{"formula": "Rb3KLi2Fe2F12", "sg": "Pn-3m", "xc": "r²SCAN", "formation enthalpy [eV per atom]": -3.0}
{"formula": "Sc4SiBiTe2", "sg": "R-3m", "xc": "r²SCAN", "formation enthalpy [eV per atom]": -1.1}